DFT results

At the SevenNet-l3i5 (machine-learned potential) level, Co₂NiSiGe in P-6m2 (+1.5% biaxial strain in the (0001) plane) shows a volume of 12.6 Å³ per atom.

At the HSE06@PBE level, BiLi₆KO₆ in R-3m (+1% uniaxial strain along [1-100]) shows a calculated smallest direct gap of 3.016 eV.

At the rev-vdW-DF2 level, W₂Se₃Te in P3m1 (+1% biaxial strain in the (0001) plane, other dimensions held) (remark: doubtful) shows a mean electron mass of 0.48 electron masses.

According to DFT-PBE, SnNaP in P6₃mc has a bulk modulus of 30 GPa.

According to PET-OMat-S (machine-learned potential), GaCuAuLi in F-43m has a volume of 14.5 Å³ per atom.

According to LAK, VLi₈O₆ in R-3 (at 2.5 GPa) has a net moment of 0.07 μB per atom.

According to EAM (force field), Au₇Pd in Fm-3m has a bulk modulus of 171 GPa.

According to SCAN, lonsdaleite Si has a longitudinal speed of sound in a polycrystal of 9.028 km/s, a transverse speed of sound in a polycrystal of 5.397 km/s and an elastic Debye temperature of 655.5 K. In the lab, Si (Fd-3m) shows a longitudinal speed of sound of 8.43 km/s (approximate, anisotropic) and a transverse speed of sound of 5.34 km/s. In the lab, Si (diamond, Fd-3m) shows a Debye temperature of 640 K (300 K).

According to PET-OMat-S (machine-learned potential), Ga3Sb2PAs4 in R3m (remark: without LO-TO splitting) has a top optical phonon of 317 cm⁻¹.

At the PET-OMAD-S (machine-learned potential) level, AlGaP₂ in P3m1 shows a shear modulus (Hill average) of 42.65 GPa, a Young's modulus (Hill average) of 108.5 GPa, an elastic constant C11 of 141.4 GPa, an elastic constant C12 of 56.02 GPa, an elastic constant C13 of 39.11 GPa and an elastic constant C33 of 164.9 GPa.

According to DFT-PBEsol, Y2ScAlO6 in R-3 has a bulk modulus of 155 GPa.

According to DFT-PBEsol, Al₃Ga₂InP₆ in Pm (+1% biaxial strain in the (010) plane) (remark: doubtful) has a mean electron mass of 0.39 electron masses.